{"formula": "LiAgTa2O6", "sg": "R3", "case": "-1.5% biaxial strain in the (0001) plane", "xc": "PBE", "calculated smallest direct gap [eV]": 2.244}
{"formula": "In2AlP3", "sg": "P-3m1, No. 164", "case": "P-3m1 order with 17% unlike pairs", "xc": "PET-OMAD-S (machine-learned potential)", "atomic volume [A^3/atom]": 18.8}
{"formula": "ScBi", "sg": "Fm-3m, No. 225", "case": "at 16 GPa", "xc": "PBE", "density of states within about 0.2 eV of the Fermi energy [states/eV per atom]": 0.187, "Fermi velocity averaged over the Fermi surface [10⁵ m/s]": 7.443}
{"formula": "HgTe", "sg": "F-43m, No. 216", "xc": "PET-MAD-S 1.6 (machine-learned potential)", "K_0 [GPa]": 38, "experimental value": "bulk modulus = 42.3 GPa (zincblende)"}
{"formula": "VSn3S7Se", "sg": "P3m1, No. 156", "case": "-1% biaxial strain in the (0001) plane", "xc": "rev-vdW-DF2", "density of states within about 0.4 eV of the Fermi energy [states/eV per atom]": 0.291, "spin polarization ratio near the Fermi energy [%]": 67.59, "largest local spin magnetic moment μ_spin [Bohr magnetons]": 1.187, "E_strain [meV/atom]": 1.719, "⟨σ_∥⟩ (tension positive) [GPa]": -1.328}
{"formula": "SnAl2GeO6", "sg": "R3, No. 146", "xc": "LDA", "remark": "doubtful: it includes the strain energy of another functional's geometry", "formation energy [eV per atom]": -2.40}
{"formula": "Ag2Pb", "sg": "Fm-3m, No. 225", "xc": "EAM (force field)", "remark": "without LO-TO splitting", "highest optical phonon frequency at Γ [1/cm]": 117}
{"formula": "pseudobrookite MgTi2O5", "case": "+1% biaxial strain in the (100) plane", "xc": "PBE", "remark": "doubtful", "orientationally averaged effective hole mass (harmonic average) [m_0]": 1.112}
{"formula": "Mg2Ir5NiC2", "sg": "P4/mbm", "xc": "PBE", "lattice constant a [angstrom]": 9.435, "unit-cell edge length c [angstrom]": 2.859}
{"formula": "TiNiSi2", "sg": "P4/mmm", "case": "+0.8% uniaxial strain along [001]", "xc": "PET-MAD-S 1.6 (machine-learned potential)", "atomic volume [A^3/atom]": 12.5}
{"formula": "Li2RhScO4", "sg": "P-3m1, No. 164", "case": "at 2.5 GPa", "xc": "PBEsol", "calculated VBM–CBM gap [eV]": 1.02}
{"formula": "ordered AlAs0.5Sb0.5", "sg": "R3m, No. 160", "case": "+0.8% biaxial strain in the (0001) plane", "xc": "PBE", "electron effective mass [m_0]": 0.08}
{"formula": "Pb3In2O6", "sg": "I4/mmm, No. 139", "xc": "PBEsol", "orientationally averaged effective hole mass (harmonic average) [m_0]": 1.182}
{"formula": "InScO3", "sg": "P63/mmc, No. 194", "case": "on the lattice of InGaO3", "xc": "GW (G0W0 from PBE)", "calculated smallest direct gap [eV]": 4.382}
{"formula": "ZrV3N4", "sg": "Pm-3m, No. 221", "xc": "PBEsol", "longitudinal sound velocity v_l (polycrystalline) [km s⁻¹]": 9.038, "aggregate shear-wave velocity V_S [km s⁻¹]": 5.126, "θ_D from the mean sound velocity [K]": 802.8}
{"formula": "KNaHI", "sg": "P4mm, No. 99", "xc": "LDA", "electron effective mass [m_0]": 0.39}